Computed values

Within MACE-MPA-0 (machine-learned potential), double perovskite Sr2AlNbO6 (-1% biaxial strain in the (110) plane) is found to have a strain energy of 2.625 meV atom⁻¹ and an average of the two in-plane principal stresses (tension taken as positive) of -3.504 GPa.

Within DFT (r2SCAN), RbLiCd3O4 (space group Cm) (-0.5% uniaxial strain along [010]) is found to have a strain energy of 0.085 meV atom⁻¹ and a σ_uniaxial (tensile > 0) of -0.361 GPa.